DFT results

At the GGA-PBEsol level, monoclinic Al3Au3Se5S (Cm) shows a ⟨ε_∞⟩ of 8.728 and a n_∞ (orientational average) of 2.954.
At the r²SCAN level, a (1 0 0)-oriented surface of tetragonal In5PAs4 (I4/mmm) (6.0 Å thin film) shows a mean density of states in a window of roughly ±0.2 eV centred on E_F of 0.687 states/eV per atom.
At the HISS level, tetragonal yttrium iridium gold carbide Y2IrAuC (P4/mmm) shows a compression modulus of 134 GPa.
According to SevenNet-0 (machine-learned potential), tetragonal AgCuMgGeO4 (I-4) has a volume per atom of 13 Å^3/atom.